{"compound": "In3Te2", "space_group": "R-3m", "method": "Meep, on r²SCAN", "extinction ratio of the wire-grid polariser at a wavelength of 248 nm [dB]": 16.5, "WGP transmittance at 248 nm [%]": 43}
{"compound": "Sr₂FeAlO₆", "space_group": "P4/mmm, No. 123", "method": "Meep, on r²SCAN", "extinction ratio of the wire-grid polariser at a wavelength of 248 nm [dB]": 4.8, "WGP transmittance at 248 nm [%]": 64}
{"compound": "rock-salt ZrN", "space_group": "Fm-3m", "method": "Meep, on r²SCAN", "extinction ratio of the wire-grid polariser at a wavelength of 248 nm [dB]": 17.7, "WGP transmittance at 248 nm [%]": 56}
{"compound": "Ti2GaAl", "space_group": "P4/mmm", "method": "Meep, on r²SCAN", "extinction ratio of the wire-grid polariser at a wavelength of 248 nm [dB]": 40.6, "WGP transmittance at 248 nm [%]": 41}
{"compound": "Sc₂SbS", "space_group": "Pnma, No. 62", "method": "Meep, on r²SCAN+rVV10", "extinction ratio of the wire-grid polariser at a wavelength of 248 nm [dB]": 31.5, "WGP transmittance at 248 nm [%]": 44}
{"compound": "Ti2ON", "space_group": "P4/mmm", "method": "Meep, on r²SCAN", "extinction ratio of the wire-grid polariser at a wavelength of 248 nm [dB]": 12.8, "WGP transmittance at 248 nm [%]": 58}
{"compound": "Y₆RuO₁₂", "space_group": "R3̄, No. 148", "method": "Meep, on r²SCAN with the gap of HSE06", "extinction ratio of the wire-grid polariser at a wavelength of 248 nm [dB]": 2.3, "WGP transmittance at 248 nm [%]": 89}
{"compound": "Sc₇ZrN₈", "space_group": "Fm3̄m, No. 225", "method": "Meep, on r²SCAN", "extinction ratio of the wire-grid polariser at a wavelength of 248 nm [dB]": 27.8, "WGP transmittance at 248 nm [%]": 47}
{"compound": "cubic SrTiO3", "space_group": "Pm-3m", "method": "Meep, on r²SCAN+U with the gap of HSE06", "extinction ratio of the wire-grid polariser at a wavelength of 248 nm [dB]": 21.7, "WGP transmittance at 248 nm [%]": 49}
{"compound": "Sc₆ZnTe₂", "space_group": "P6̄2m, No. 189", "system": "gap: HSE06, wavelength: 248, period: 100, width: 30, height: 150", "method": "an index that was given by hand", "remark": "with an index that was given by hand", "extinction ratio of the wire-grid polariser at a wavelength of 248 nm [dB]": 17.7, "WGP transmittance at 248 nm [%]": 41, "n_film(248 nm)": 1.36, "imaginary part of the film's refractive index at 248 nm": 1.83}
{"compound": "LiCrMo₂O₈", "space_group": "P1̄, No. 2", "method": "Meep, on r²SCAN+U with the gap of HSE06", "extinction ratio of the wire-grid polariser at a wavelength of 248 nm [dB]": 7.8, "WGP transmittance at 248 nm [%]": 76}
{"compound": "CuMgO₂", "space_group": "C2/m, No. 12", "method": "Meep, on r²SCAN with the gap of HSE06", "extinction ratio of the wire-grid polariser at a wavelength of 248 nm [dB]": 7.6, "WGP transmittance at 248 nm [%]": 72}